Computed values

Ba₃Ti₃O₁₂B₂ [P31m, #157] was studied in DFT (r2SCAN), where its density equals 4.95 g/cm³, its energy above competing phases equals 12 meV/atom and its cohesive energy equals 6.55 eV/atom.
CdY₃C [Pm-3m, #221] was studied in r2SCAN+rVV10, where its density equals 5.46 g/cm³, its energy above competing phases equals 6 meV/atom, its cohesive energy equals 4.86 eV/atom and its states at Fermi level equals 0.57 per eV per atom.
Within DFT (r2SCAN), WZn₃N₄ [P6₃mc, #186] is found to have a density of 7.44 g/cm³, an energy above competing phases of -184 meV/atom and a cohesive energy of 4.36 eV/atom.
K₄RbBH₄ [P-4m2, #115] was studied in DFT-PBEsol, where its density equals 1.17 g/cm³ and its states at Fermi level equals 0.35 per eV per atom.